formula & case & theory & remark & result \\
\hline
amorphous form of Ga2O3 & Ga atom (neighbours O at 1.80, 1.86 and 1.89 Å; nearest metal Ga at 2.95 Å; 1.78 Å from the defect) with the most spin in its sphere at an O vacancy (charge +1; the missing O was bonded to 3 Ga; nearest metals Ga at 1.8 Å, Ga at 1.8 Å, Ga at 2.8 Å, Ga at 3.1 Å and Ga at 3.6 Å) & LAK on r2SCAN geometries & a learned potential made the glass; this form is never the stable one in HSE06 & s-channel spin population in the atom's projector augmented-wave sphere 0.096 electrons; α minus β p-electron population in the atom's PAW sphere 0.101 electrons; d contribution to the atomic spin moment inside the PAW sphere 0.006 electrons \\
L12 scandium trialuminide & Ag_Sc & GGA-PBEsol & not checked against measurements & change in defect formation energy at -1.5% volumetric strain under hydrostatic deformation 8 meV; change in defect formation energy at +1.5% volumetric strain under hydrostatic deformation -9 meV; E_f(ε) − E_f(0) for biaxial strain ε = -2% in the (001) plane -9 meV; E_f(ε) − E_f(0) for biaxial strain ε = +2% in the (001) plane -42 meV; strain-induced shift in formation energy, uniaxial stress along [100], ε = -1% 0 meV; strain-induced shift in formation energy, uniaxial stress along [100], ε = +1% -8 meV \\